Calculated properties

r2SCAN with HSE06 band edges gives titanium replacing tantalum in Ta$_2$Ni$_3$S$_8$ (No. 55) (in the growth environment that most promotes this defect) an E$_f$(q = 0, E$_F$ = E$_{VBM}$) of 0.99 eV and an E$_f$(q = -1, E$_F$ = E$_{VBM}$) of 1.20 eV.

r2SCAN with HSE06 band edges gives nitrogen replacing selenium in Ca$_3$SeS$_2$ (No. 164) (in the growth environment that most promotes this defect) an E$_f$(q = +1, E$_F$ = E$_{VBM}$) of 1.40 eV, an E$_f$(q = 0, E$_F$ = E$_{VBM}$) of 1.81 eV and an E$_f$(q = -1, E$_F$ = E$_{VBM}$) of 2.97 eV.

r2SCAN with HSE06 band edges gives a tin vacancy in TiSn$_7$O$_{16}$ (No. 71) (4i site at (0, 0, 0.25), under the growth conditions most favorable for the defect) an E$_f$(q = -4, E$_F$ = E$_{VBM}$) of 15.45 eV.

r2SCAN+rVV10 with HSE06 band edges gives lithium replacing magnesium in MgSnAsP (No. 24) (in the growth environment that most promotes this defect) an E$_f$(q = 0, E$_F$ = E$_{VBM}$) of 1.63 eV and an E$_f$(q = -1, E$_F$ = E$_{VBM}$) of 1.68 eV.